Calculated properties

1. AlGa₃InN₅ [R3m], biaxially strained by +1.6% in the (0001) plane: r2SCAN calculated E_g (direct) 1.162 eV
2. C₃SSe₂Y₆ [C2/m], biaxially strained by +1.5% in the (001) plane: HSE06 calculated E_g (direct) 0.911 eV